Computed values

r2SCAN meta-GGA predicts that FeYF6 (Fm-3m) has a volume of 17.3 Å3/atom.
r²SCAN+D3(BJ)-ATM+SOC gives a neutral scandium antisite on the tellurium site (Sc_Te) in Sc2Te (I4/mmm) (30-atom host supercell) a density of electronic states g(E) within roughly 0.4 eV on either side of the Fermi level of 0.931 states/eV per atom.
HSE06 hybrid DFT gives a (110)-oriented GaIrGe2 surface (Cmcm) (3.6 Å thick film) a calculated bandgap of 0.00 eV.
HSE06 hybrid DFT gives a (111) surface slab of La6CSb2 (thickness ≈ 12 Å, indices referred to the ordered cell, Gd substituted for the outermost La) a density of electronic states g(E) within roughly 0.2 eV on either side of the Fermi level of 0.530 states/eV per atom, a spin polarization P close to the Fermi level of 18.65 % and a maximum spin magnetic moment on a single atom of 7.064 Bohr magnetons.
r2SCAN meta-GGA predicts that B substituting for C in V3Al2C (P4132) (1 in 4) has an energy of substitution of 0.56 eV.
HSE06 hybrid DFT predicts that the (101) surface of scheelite-type ScVO4 (I41/a) (4.4 Å film) has an electron affinity of 3.46 eV.
DFT (PBEsol) predicts that Ga4Co5Mn (P4/mmm) has a bulk modulus K of 201 GPa.
r²SCAN+rVV10 predicts that a neutral Ga vacancy (next to 6 Cu) in Hf2NiCu3Ga2 (P3m1) (32-atom cell, from the pure elements) has a formation enthalpy of 2.70 eV.
PET-OMAD-S (machine-learned potential) gives Al substituting for Pb in PbCdSn2Se4 (P-1) (1 in 4) an energy of substitution of -0.25 eV.
In the lab, CuInS2 (I-42d) shows an ionisation energy of 5.05 eV. r²SCAN+D4 gives a (11-20)-oriented copper indium disulfide surface (R3m) (7.8 Å thick film) an IP of 4.92 eV.
PET-MAD-S 1.6 (machine-learned potential) gives Ba4Au3 (P-1) a modulus of rigidity (Hill average) of 11.24 GPa, a polycrystalline Young's modulus (Hill) of 29.02 GPa, a Poisson's ratio (Hill) of 0.291, a longitudinal sound speed in the polycrystalline material of 2.426 km s⁻¹, an isotropic aggregate V_S of 1.317 km s⁻¹ and a Debye temperature Θ_D from the average sound velocity of 126.1 K.
rev-vdW-DF2 gives Ag2CaSiSe4 (I222) (remark: doubtful: it includes the strain energy of another functional's geometry) an E_f of -0.66 eV/atom.
SevenNet-l3i5 (machine-learned potential) gives PdYAs (Pnma) a volume of 19.5 Å3/atom.
HSE06 hybrid DFT gives phosphorus substituting for oxygen (P_O) (site 1 of 4) in ordered LaTa0.5Nb0.5O4 (P2) (P doping level: 12.5%) a calculated maximum gap around the Fermi energy of 1.494 eV, a calculated electronic gap between occupied and empty levels of 1.494 eV, a total magnetization of the cell of 1 Bohr magnetons and a maximum spin magnetic moment on a single atom of 0.382 Bohr magnetons.
r²SCAN+SOC gives Sn3AlAg12 (P4/mmm) (remark: doubtful) a density of electronic states g(E) within roughly 0.4 eV on either side of the Fermi level of 0.263 states/eV per atom.
HSE06 hybrid DFT predicts that Al4Cr3MnB4 (Cm) has a density of electronic states g(E) within roughly 0.4 eV on either side of the Fermi level of 0.383 states/eV per atom and an energy relative to the composition-weighted average of MnAlB and CrAlB in their Cmmm forms of 7.995 meV per atom.